Calculated properties

With r²SCAN+rVV10, we obtain for InNbRuS5 [I41/amd] an enthalpy of formation of -0.85 eV atom⁻¹.